When OH adsorbed on a free monolayer of MoS2 (coverage 0.72 per nm², intact) is calculated with rev-vdW-DF2//r²SCAN+rVV10 (remark: not checked against measurements), the adsorption energy, negative when adsorption is favourable is -0.76 eV.